Computed values

## SiH3Cl adsorbed on Si-terminated tetragonal MoSi2(112)
rev-vdW-DF2 results
remark: this method missed its lab check
surface binding energy of the adsorbate, Eb (negative if bound): -0.34 eV
formation energy taking SiH4(g), HCl(g) and H2(g) as reference states: -1.10 eV

## SiCl4 on the (101) surface of α-cristobalite SiO2 carrying 4.9 NH2 groups per nm², coverage 0.61 per nm², intact
r2SCAN+rVV10 results
remark: not checked against measurements; the surface is metastable, as it has a lower form
adsorption energy, negative when adsorption is favourable: -0.53 eV

## H2S on the bare copper (100) surface, coverage 0.99 per nm², intact
RPBE results
remark: the same calculation in r2SCAN+rVV10 missed its lab check
adsorption energy, negative when adsorption is favourable: -0.11 eV

## CH4 on clean C54-TiSi2(001), coverage 0.64 per nm², intact
r2SCAN+rVV10 results
remark: not checked against measurements; the thin slab distorts; the surface is metastable, as it has a lower form
adsorption energy, negative when adsorption is favourable: -0.32 eV

## HF adsorbed on AlN(10-10), with one F on each top Al and one H on each top N, coverage 1.08 per nm², intact
RPBE-D3//r2SCAN+rVV10 results
remark: not checked against measurements
adsorption energy, negative when adsorption is favourable: -0.42 eV

## fluorinated m-HfO2(-111) (18.3 F/nm²) with adsorbed Mo(CO)6, coverage 0.76 per nm², intact
ωB97M-V//r2SCAN+rVV10 results
remark: not checked against measurements; the surface is metastable, as it has a lower form; a bond of the surface opens
adsorption energy, negative when adsorption is favourable: -0.72 eV

## SiMe3(NMe2) adsorbed on Si(100)-(2×1), with one H on each dimer atom, coverage 0.85 per nm², intact
rev-vdW-DF2//r2SCAN+rVV10 results
remark: not checked against measurements
adsorption energy, negative when adsorption is favourable: -0.45 eV

## chd adsorbed on Ir(211), chd: 1,3-cyclohexadiene
r2SCAN+rVV10//rev-vdW-DF2 results
remark: the same calculation in rev-vdW-DF2 missed its lab check
surface binding energy of the adsorbate, Eb (negative if bound): -3.89 eV
formation energy relative to CH4(g) and H2(g): 3.51 eV